Within harmonic transition-state theory on RPBE//rev-vdW-DF2, the reaction CH3CH* + O* → CH3C* + OH* on Ir(100) (remark: a lower minimum lies just before the saddle) is found to have a log10 of the forward rate constant in s⁻¹ (200 °C, per site at unit coverages) of 9.5, a log10 of the forward rate constant in s⁻¹ (300 °C, per site at unit coverages) of 10.0 and a log10 of the forward rate constant in s⁻¹ (400 °C, per site at unit coverages) of 10.5.
V_{C}–Al_{Si} in 4H-SiC in P6_3mc, #186 (C on h and Si on k, m = 0 μB at charge +1, m = 1 μB at charge 0, q = +1 in a metastable configuration) was studied in HISS (remark: from an extrapolated curve; such barriers missed their lab check, and real ones can be far lower), where its classical capture barrier from the configuration-coordinate curves (electron capture at charge +1) equals 0.56 eV.
Within rev-vdW-DF2, the bond-breaking step that turns adsorbed CH3CCH into adsorbed CH3CC plus hydrogen adatom on Si/Ti-terminated Ti5Si3(0001) (remark: the program warned about an electronic state) is found to have a C-H distance in the transition state (breaking bond) of 1.55 Å, a magnitude of the transition state's imaginary frequency (rigid slab) of 861 cm-1 and a zero-point correction to the forward barrier of -0.16 eV.
Within DFT-r2SCAN, an O atom (bonded to 1 In, 2 Ga and 1 Zn; 3.05 Å from the defect) at an O vacancy holding one H (charge -1; as H on metal; the missing O was bonded to 1 In, 1 Ga and 2 Zn; nearest metals Zn at 1.8 Å, Zn at 1.9 Å, Ga at 2.1 Å, In at 2.4 Å and In at 3.4 Å) in amorphous oxide with a metal composition of In:Ga:Zn = 2:3:1 (remark: such values missed their lab check; a learned potential made the glass; metals trap two of the electrons, and in HSE06 such forms are almost never as stable as charge +1) is found to have a quadrupole coupling C_Q of ¹⁷O of 4.37 MHz and a field-gradient asymmetry η of 0.25.
an O vacancy near the interface of HfO2/SiO2 on Si0.5Ge0.5(001) strained to Si (0.7 Å into the amorphous SiO2 from interface 1, the upper (001) face of Si0.5Ge0.5 against SiO2, total charge 0, reaction: Si-Si + H2O → Si-OH + H-Si) was studied in r2SCAN+rVV10 (remark: one path at one site in one model; not checked against measurements), where its forward barrier equals 0.81 eV, its reverse barrier equals 2.10 eV and its reaction energy (final less initial state) equals -1.29 eV.
La on Ga's site in Ga7AlAs8 in F-43m (an ordered alloy, on the 4a site with 4 As neighbours at a mean 2.46 Å) was studied in DFT-r2SCAN, where its distance from the La atom to its nearest neighbour, As (charge 0) equals 2.77 Å and its displacement of the La atom from the lattice site (charge 0) equals 1.12 Å.
Within DFT-r2SCAN, vacancy-mediated migration of Zn in hexagonal NbSi2 in P6_222, #180 (substituting for Si, as a complex with a vacant Si site) (remark: not checked against measurements; activation energies built on it missed their lab check) is found to have a migration barrier (along [001]) of 0.84 eV, a upper bound on the migration barrier (in all three dimensions) of 0.89 eV and a top of the highest hop in which the guest moves (above the lowest guest-vacancy pair) of 0.82 eV.
Within PBEsol on rescaled r2SCAN geometries, an extra Cl atom in amorphous Ti37Al27C36 (in one cell, at the most stable site, with nearby atoms Ti 2.46, Ti 2.54, Ti 2.57, Ti 2.75, Ti 2.95 Å away, without zero-point energy) (remark: not checked against measurements; a site's energy may be too low, if the glass itself settled; a most stable site has a host atom moved to another place, and a lower one may have been missed; a learned potential made the glass) is found to have a solution energy at the most stable site (per atom, from Cl2 gas) of -0.47 eV.